Simulation summary

At the r2SCAN meta-GGA level, cubic BaO3Sn (600 K) shows a lattice thermal conductivity of 4.0 W/(m K), an isotopically pure lattice thermal conductivity of 4.1 W/(m K), a lattice thermal conductivity in 100 nm grains of 3.4 W/(m K), a lattice thermal diffusivity of 1.5 mm²/s, an isochoric heat capacity of 2.78 MJ/(m³ K) and a heat capacity weighted anharmonic linewidth percent of frequency of 5.5.